First-principles data

- the reaction Ru(CH3)Cp(CO)* → RuCp(CO)* + CH3* on Ru(0001): r²SCAN+rVV10//rev-vdW-DF2 (remark: this method puts whole depositions too far uphill) reaction energy (each species adsorbed separately) -0.82 eV
- otherwise clean GaAs(001)-c(4×4)β, reaction C2H5* → H* + C2H4(g) (β-hydride elimination; the group's β H atom goes to a surface As atom that is bonded to its site) at the two atoms of one dimer (As-C2H5 and bare As), the dimer is the middle one of its block, 1.28 nm² cell: rev-vdW-DF2//r²SCAN+rVV10 (remark: not checked against measurements; other bonds change too) reaction energy (to the separated products) 1.62 eV, reaction energy (to the adsorbed products, before desorption) 1.49 eV, desorption energy of the gaseous product 0.13 eV
- step in which adsorbed Mo(CH2CHCHCH2)2 and adsorbed O react to give adsorbed Mo(CH2CHCHCH2) and adsorbed CH2CHCH(CH2)O on Mo(110): rev-vdW-DF2 (remark: this method puts whole depositions too far uphill) reaction energy (each species adsorbed separately) 1.77 eV
- splitting of adsorbed Ta(CH3)(NH)Cl2 into adsorbed Ta(CH3)NCl2 and one hydrogen adatom on the nitrogen-terminated (10-11) plane of epsilon-phase TaN: RPBE//rev-vdW-DF2 (remark: this method puts whole depositions too far uphill) reaction energy (each species adsorbed separately) -0.58 eV
- reaction Ni(EtCp)* → Ni* + (EtCp)* on Ni-terminated δ-Ni2Si(100) (axes b < a < c): rev-vdW-DF2 (remark: this method puts whole depositions too far uphill) reaction energy (each species adsorbed separately) 0.35 eV
- hydroxylated ZrO2(-111) in the monoclinic phase, with 4.5 bridging OH/nm², reaction O-H* + Mo(NMe2)4 → O-Mo(NMe2)3* + HNMe2 (Mo(NMe2)4 = tetrakis(dimethylamido)molybdenum), 1.33 nm² cell: HSE06-D3(BJ)//r²SCAN+rVV10 (remark: not checked against measurements; its electronic state is in doubt; the gaseous product is hardly bound there) reaction energy (from the separated reactants to the adsorbed products) -1.14 eV
- amorphous SiO2 surface with an OH density of 4.1 nm⁻², reaction acetone → C3H6O* (in which the surface's O-Si bond parts), 1.45 nm² cell: rev-vdW-DF2//r²SCAN+rVV10 (remark: not checked against measurements; one patch of a glass that a learned potential made; the slab has a lower form) reaction energy (from the separated reactants to the adsorbed products) -1.11 eV
- hydrogenated amorphous silicon (a-Si:H) containing 10% hydrogen (H12Si108 supercell), reaction Si-Si + H2O → Si-OH + H-Si of one molecule with one Si-Si bond, at one 2.45 Å bond picked for a low transition state, with the attacked Si bonded to 1 H and 3 Si, and the leaving Si to 4 Si at angles of 109°, 119° and 122° to the bond: PBE0-D3(BJ) on r²SCAN+rVV10 geometries (remark: the same calculation in r2SCAN+rVV10 missed its lab check on reaction energies; a learned potential made the glass; some cells of the glass have a lower form; includes a settling of the glass itself) reaction energy (from the free gas and the empty glass, negative if favourable) -1.89 eV